Computed values

* amorphous InGaZnO$_4$, In atom (neighbours O at 1.99, 2.04, 2.06 and 2.14 Å; nearest metal Zn at 3.09 Å; 2.47 Å from the defect) at an O vacancy (charge +2; the missing O was bonded to 2 In and 1 Ga; nearest metals In at 2.3 Å, In at 2.5 Å, Ga at 3.0 Å, In at 3.2 Å and Ga at 3.4 Å): LAK ΔSCF on r2SCAN geometries (remark: not checked against measurements; a learned potential made the glass; without the cell's charged background, about 0.2 eV higher per unit of positive charge) In 3d chemical shift in binding energy, referenced to the average of all In sites in the defect-free film 0.71 eV